First-principles data

Compound, Functional, Hole barrier from GeTe into Mg₂GeO₄ [eV], Electron barrier from Mg₂GeO₄ into GeTe [eV]
cubic GeTe (110) on a γ-Mg₂GeO₄ (110) substrate, r²SCAN+rVV10 with HSE06 band edges, 3.84, -1.13